First-principles data

When a Ge dangling bond back-bonded to three Ge atoms near the Al$_{2}$O$_{3}$/Ge(001) interface (0.7 Å into the Ge from interface 1, the upper (001) face of Ge against Al2O3, total charge 0, reaction: Ge• + H2O → Ge-OH + H) is calculated with HSE06 (remark: one path at one site in one model; the released atom ends up bonded, not free; the start is hardly a minimum; not checked against measurements), the E$_{TS}$ − E$_{IS}$ is 0.01 eV and the E$_{FS}$ − E$_{IS}$ is -0.78 eV.
When extra H atom at an interstitial site near the amorphous HfO$_{2}$/amorphous In$_{2}$O$_{3}$ interface (site in a-HfO$_{2}$ at 0.5 Å from interface no. 2, bound to 1 O in the +1 state and to 2 In in the -1 state) is calculated with HISS (remark: one site in one model; its depth differs with its charge; the same calculation in HSE06 missed its lab check), the Hubbard U of the defect level, U_eff, with q = 0 as the middle charge state is -4.19 eV.
When orthorhombic YNiSi [Pnma] (r²SCAN geometry, b < a < c setting) is calculated with PBEsol + Boltzmann transport with a constant mean free path (remark: the same calculation in r2SCAN missed its lab check; so anisotropic that a polycrystal's value can lie far from the mean), the single-band carrier concentration at 295 K from the absolute value of the mean R$_{H}$ is 3.03 ×10²² cm⁻³ and the Hall mobility at 295 K normalized to a 1 nm mean free path is 1.31 cm2/V·s.
We ran LDA on r²SCAN+rVV10 geometries on an isolated slab with 10 metal-atom layers built from bulk P42/nmc ZrO$_{2}$ in the (112) orientation (hkl relative to a 3.6 Å × 3.6 Å × 5.2 Å cell, unpassivated) (remark: not checked against measurements) and found that its surface energy (mean of both faces) is 1.8 J m⁻², its E − E(bulk monoclinic P21/c) is 477.9 meV per cation, its energy of the uncleaved crystal above the bulk monoclinic phase (space group P21/c) is 54.7 meV per cation and its absolute vacuum-level difference between the two surfaces is 0.00 eV.
When an O atom (bonded to 1 In, 1 Ga and 2 Zn; 3.96 Å from the defect) at an O vacancy holding one H (charge +1; as H on metal; the missing O was bonded to 2 In, 1 Ga and 1 Zn; nearest metals Ga at 1.8 Å, In at 2.2 Å, In at 2.6 Å, Zn at 3.6 Å and Zn at 3.7 Å) in low-density a-InGaZnO$_{4}$ (ρ = 5.53 g/cm³) is calculated with LAK on r²SCAN geometries (remark: such values missed their lab check; a learned potential made the glass; includes a lasting rearrangement of the glass), the ¹⁷O NMR quadrupolar coupling parameter C_Q is 3.40 MHz.
When an isolated neutral Zn–In atom pair (zero of energy at infinitely separated atoms, lowest electronic state obtained) is calculated with scalar-relativistic r²SCAN (remark: not checked against measurements), the energy relative to the separated atoms at R = 0.7 Å is 679.4 eV, the energy relative to the separated atoms at R = 0.8 Å is 418.4 eV, the energy relative to the separated atoms at R = 0.9 Å is 265.0 eV, the energy relative to the separated atoms at R = 1 Å is 168.2 eV, the energy relative to the separated atoms at R = 1.1 Å is 105.2 eV and the energy relative to the separated atoms at R = 1.2 Å is 66.41 eV.
We ran r²SCAN+rVV10 on a full inhibitor layer of butanethiol (bound by BuSH → C4H9S* + H*, opening a bond of the surface) on dried amorphous SiO$_{2}$ with 1.4 × 10¹⁴ free OH/cm² and strained, exposed surface Si (A = 1.45 nm², θ = 0.7 molecules nm⁻²) (remark: one more molecule would fit; one patch of a glass that a learned potential made; sensitive to the site; the slab has a lower form) and found that its top of the occupied states of the slab on the absolute (vacuum) energy scale is -6.79 eV and its lowest unoccupied eigenvalue of the slab, aligned to the vacuum level is -2.00 eV.
We ran r2SCAN on an extra F atom in amorphous MoN (in one cell, at the highest saddle of the easiest endless path, with nearby atoms Mo 2.06, Mo 2.07, Mo 2.14, N 2.21, N 2.23, N 2.33, Mo 2.51 Å away) (remark: a learned potential made the glass) and found that its AIM charge of F is -0.76 e, its approximate V̄_F per atom is 8.1 Å^3 and its largest single-atom displacement in the host matrix (species: Mo) is 0.29 Å.
We ran r²SCAN-D4//ωB97X-D3(BJ) on Cl atom loss from gaseous CH$_{2}$ClCH$_{2}$Cl to form CH$_{2}$ClCH$_{2}$ (parent molecule: 1,2-dichloroethane) (remark: not checked against measurements) and found that its bond dissociation energy D_0 is 3.37 eV.
We ran rev-vdW-DF2 on cleavage of hydrogen from surface-bound CH$_{2}$CC, with CHCC and H both staying adsorbed, on CoSi$_{2}$(111) terminated by silicon and found that its C-H separation at the saddle point for the dissociating bond is 1.63 Å, its magnitude of the imaginary frequency at the transition state in the rigid-slab approximation is 850 cm^-1, its net charge on the adsorbate at the saddle point (Bader partitioning) is -1.67 e and its ZPE difference between transition state and initial state is -0.17 eV.
We ran ωB97M-V/SMD//B3LYP-D4 on the aqueous cleavage of the Si-Si bond of Si(OSiH3)(SiH3)(OH)-SiH3 (a cluster model of silicon with oxygen) by OH⁻ (3 additional explicit H₂O, etchant at 1 mol L⁻¹, associative reaction path) (remark: this method missed its lab check) and found that its ΔG$_{RC}$ relative to isolated reactants (T = 25 °C) is -18.8 kJ mol⁻¹, its Gibbs free energy of the first transition state (Si-O bond formation and H transfer) relative to the separated reactants at 25 °C is 31.7 kJ mol⁻¹, its Gibbs free energy of the first intermediate (adduct) relative to the separated reactants at 25 °C is -0.2 kJ mol⁻¹, its relative Gibbs energy of TS2 (Si-Si cleavage, 25 °C, separated reactants = 0) is 0.3 kJ mol⁻¹, its second-intermediate free energy referenced to the free reactants (bond broken, entering group bonded to the centre, 25 °C) is -24.2 kJ mol⁻¹ and its free energy of the H-transfer transition state TS3 relative to the isolated reactants at 25 °C is -18.4 kJ mol⁻¹.
When gaseous [CuCl]2 is calculated with PBE0-D3(BJ), the d_Cu-Cl (central atom-ligand bond) is 2.232 Å, the IAO atomic charge at the Cu center is 0.60 e, the QTAIM charge on the central Cu is 0.58 e and the M–M distance, where M is the central atom is 2.357 Å.
When the reaction Mo(CH2CHCH2)Cp(CO)* → MoCp(CO)* + CH2CHCH2* on Mo(321) is calculated with rev-vdW-DF2 (remark: this method missed its lab check), the activation energy from the adsorbed reactant is 0.48 eV.
When Mo(CO)6 adsorbed on a full inhibitor layer of methanesulfonic acid (bound by MeSO3H + OH* → CH3SO3* + H2O; 3.6 per nm²), less one molecule per cell, on non-crystalline Al$_{2}$O$_{3}$ with 7.2 surface OH groups per square nanometer (1.11 nm² periodic slab model) is calculated with HSE06-D3(BJ)//r²SCAN+rVV10 (remark: not checked against measurements; one patch of a glass that a learned potential made; the slab has a lower form), the adsorption energy of the intact molecule, negative when bound is -0.76 eV.
When the gas-phase dissociative electron attachment e⁻ + AlH2Me → AlHMe + H⁻ is calculated with r²SCAN-D4//ωB97X-D3(BJ) (remark: not checked against measurements), the reaction threshold energy from thermochemistry at 0 K is 2.75 eV.
We ran r²SCAN+rVV10 on one He atom in a-C:H with 36 at.% H (modeled as C$_{96}$H$_{54}$) (at the bottleneck of a single glass model, 26-ring of C atoms, centered 1.47 Å from the nearest atom of the undeformed glass, closest gas–glass pair He–H at 1.81 Å) (remark: the glass is a bond-switching model) and found that its hopping distance for the barrier crossing is 7.1 Å, its largest shift in position of a glass atom from before to after the hop is 0.1 Å, its barrier height of that single hop above the higher of its two minima, at coarser numerical settings is 0.50 eV and its diffusion barrier of that individual hop from its more stable site, with coarser settings is 0.57 eV.
We ran HSE06 on Cl$_{\mathrm{S}}$ in molybdenite (molybdenum disulfide) [P6$_{3}$/mmc] (remark: this method missed its lab check on levels) and found that its emission FWHM at 300 K for hole capture in charge state 0 is 0.30 eV.
We ran r²SCAN + T-matrix and Boltzmann transport on Ni$_{\mathrm{C}}$ in diamond (carbon) (q = -1, S = 3/2, without phonon–carrier scattering, n$_{def}$ = 1×10²⁰ cm⁻³) (remark: this method missed its lab check on dopants that give free carriers; leaves out scattering by the defect's spin or reorientation) and found that its loss of lattice thermal conductivity (LTC) at 300 K is 74 % and its additional thermal resistivity at 300 K is 1.2 m K/kW.
When gaseous MnI2 (name: manganese diiodide) is calculated with ωB97X-D3(BJ), the Mn–I distance (center to ligand) is 2.506 Å and the I-Mn-I bond angle is 180 degrees.
When the reaction N-H* + Ru(EtCp)2 → N-Ru(EtCp)* + EtCpH (Ru(EtCp)2 = bis(ethylcyclopentadienyl)ruthenium) on amorphous Si$_{3}$N$_{4}$ with 4.3 NH$_{2}$ and 4.3 NH per 100 Å² of surface (1.16 nm² periodic slab model) is calculated with ωB97M-V//r²SCAN+rVV10 (remark: r2SCAN+rVV10 missed its lab check on barriers; a higher saddle may lie on the way; a lower path may exist; crowded by its periodic images; its edge-sharing tetrahedra may be unusually reactive; one patch of a glass that a learned potential made; the slab has a lower form), the activation barrier from the adsorbed state is 3.03 eV.
We ran transition-state theory on optB88-vdW//r²SCAN+rVV10 (no better than guessing on published processes) on the initial uptake of isopropoxodimethylaluminium with no inhibitor on bare Cu(111) versus methylated amorphous SiO$_{2}$ (a model of SiOCH), with 2.8 Si-CH$_{3}$ and 1.4 OH per nm² (partial pressure of the precursor: 10 Pa) (remark: r2SCAN+rVV10 missed its lab check on sticking probabilities; first steps on ideal surfaces, not a film's selectivity; one patch of a glass that a learned potential made; the limits are for a further step that takes 1 s or no time; the slab may have a lower form; this approach missed its lab check on selectivity; uptake on Cu(111) may be too high; uptake on SiOCH may be too high) and found that its lower bound on log10(r$_{uptake}$ on Cu(111) / r$_{uptake}$ on SiOCH) at 350 °C is -1.3 and its upper limit of log10 of the uptake rate on Cu(111) over that on SiOCH at 350 °C is -0.2.
We ran transition-state theory on HSE06-D3(BJ)//r²SCAN+rVV10 on p-toluidine adsorbed on non-crystalline HfO$_{2}$ with 6.7 surface OH groups per square nanometer (1.19 nm² supercell, gas pressure 10 Pa) (remark: not checked against measurements; one patch of a glass that a learned potential made) and found that its log10 θ$_{eq}$ of the intact molecule at 250 °C, neglecting reactions is -0.1.
When O on N's site in wurtzite InN [P63mc] is calculated with r2SCAN, the Q$_{Bader}$(O), q = +1 is -1.31 e.
We ran r²SCAN+rVV10//rev-vdW-DF2 on the reaction CH2CCO* → CH2C* + CO* on Rh(111) (remark: the same calculation in rev-vdW-DF2 missed its lab check; the slab's lower magnetic state isn't used) and found that its activation energy from the adsorbed reactant is 0.10 eV and its apparent activation energy relative to the gas-phase reactant is -3.34 eV.
When Li$_{\mathrm{In}}$ in cubic indium phosphide [F$\bar{4}$3m] (net magnetization 1 μB (q = -1), 0 μB (q = -2)) is calculated with HSE06 (remark: such energies were too low in their lab check), the vertical emission energy for radiative electron capture at charge state -1 is 0.70 eV and the vertical absorption energy for exciting a valence band electron to the defect at charge -1 is 0.65 eV.
We ran r²SCAN on r²SCAN+rVV10 geometries on an O atom (in ClMoO2; bonded to Mo, and to Zn of the surface) of the adsorbed product of the step MoO2Cl2 → MoO2Cl* + Cl* on adsorbate-free wurtzite-type ZnO(10$\bar{1}$0) (adsorbed at a surface density of 0.75 × 10¹⁴ per cm²) (remark: the product may have lower forms) and found that its Bader charge on O in the ground state is -0.91 e.
When the intermediate in the aqueous cleavage of the Ge-O bond of Ge(OH)3-OSi(OH)3 (a cluster model of SiGe's oxide) by F⁻ (3 further explicit waters, etchant at 1 mol/L, associative path; at this point: adduct) is calculated with ωB97M-V/SMD//B3LYP-D4, the Wiberg bond index (WBI) for the Ge-O bond to the departing group is 0.59, the central Ge atomic charge (IAO) is 1.76 e, the net atomic charge of the leaving O from IAO population analysis is -1.02 e and the new-bond Ge–F Wiberg index is 0.46.
We ran PBEsol on polar o-Hf$_{0.5}$Zr$_{0.5}$O$_{2}$ with 6.25% of the cations replaced by Ce ((111)-oriented film at +2% epitaxial strain, biaxial, one Hf$_{15}$Zr$_{15}$Ce$_{2}$O$_{64}$ special quasirandom structure, uniform switching through the t-phase) (remark: not checked against measurements; the tetragonal structure is distorted) and found that its activation barrier for ferroelectric switching is 33.5 meV per formula unit, its ΔE(reversed − initial), same dopant site occupancy is -4.2 meV per formula unit and its P$_{s}$ along c (ΔP/2) is 46.2 μC/cm².
We ran harmonic transition-state theory on RPBE//rev-vdW-DF2 on MoF$_{5}$(a) + Si(a) → MoF$_{4}$(a) + SiF(a) on tetragonal MoSi$_{2}$(112) (Si-terminated) (remark: the surface itself rearranges; further bonds break past the saddle) and found that its log10 of the backward rate constant in site⁻¹ s⁻¹ at 300 °C and unit coverages is 3.6.
We ran PBE0-D3(BJ) on the gas-phase reaction GeI → Ge + I (remark: spin-orbit coupling is treated only roughly) and found that its BDE_298 is 278.4 kJ mol⁻¹ and its ΔrS(298 K, 1 bar) is 84 J/(mol K).
We ran PBEsol on r²SCAN geometries on an O vacancy (2.1 Å into the amorphous HfO2 from the electrode's outer plane; nearest its centre are N at 0.1 Å, Hf at 1.9 Å and Ti at 2.0 Å) in a stack of pair of (001) TiN electrodes separated by amorphous HfO$_{2}$ and amorphous SiO$_{2}$ (stack enriched in O by 1.7 atoms/nm²) (remark: atoms' shifts narrowly missed their lab check; one small model of the interface; includes a wider rearrangement of the stack; atoms move off their sites) and found that its defect-induced O 1s BE shift without final-state effects (mean of 2 atoms 2.9 Å from the defect center) is -0.01 eV, its initial-state N 1s BE shift due to the defect for the atom with the lower of 2 distinct values 3.1 Å from its center is -0.08 eV, its defect-induced ΔE$_{B}$(N 1s) (initial state, one atom 3.1 Å from the defect center, higher of 2 distinct values there) is 0.07 eV, its O 1s ΔBE due to the defect (initial state, single atom, r = 3.1 Å from the defect centre) is -0.03 eV, its O 1s ΔBE due to the defect (initial state, single atom, r = 3.2 Å from the defect centre) is -0.04 eV and its O 1s ΔBE due to the defect (initial state, single atom, r = 3.3 Å from the defect centre) is 0.02 eV.
When *Mo(NH$_{2}$)I$_{4}$ → *Mo(HI)(NH)I$_{3}$ on β-Mo$_{2}$N(001) (Mo/N termination) is calculated with optB88-vdW//rev-vdW-DF2 (remark: this method puts whole depositions too far uphill; the program warned about an electronic state), the ΔE of reaction with adsorbates at infinite separation is 1.62 eV.